Simulation summary

WC run on cobalt metal(111) surface (space group Fm-3m), 16.1 Å film finished: density of states at the Fermi level = 0.941 states/eV per atom, spin polarisation near the Fermi level = -65.91 %, largest spin moment on one atom = 1.751 μB
r2SCAN meta-GGA run on AuCuAl4(110) surface (space group Cmme), 4.4 Å film (remark: doubtful) finished: density of states at the Fermi level = 0.703 states/eV per atom